Crystal	Symmetry	Case	Theory	Result
TiV2Ir	Ama2, No. 40	(110) surface, 5.9 Å thin film	DFT (r2SCAN)	workfunction 4.0 eV
Zr5AlPb2	I4/mcm, No. 140	(101) surface, 7.4 Å thin film	hybrid DFT (HSE06)	density of states within about 0.2 eV of the Fermi energy 0.598 states/eV per atom
Ti4GaC2As	P-6m2	-	DFT (r2SCAN)	cell volume per atom 13 A^3/atom
Nb3In	Pm-3n, No. 223	-	rev-vdW-DF2	density of states within about 0.4 eV of the Fermi energy 1.355 states/eV per atom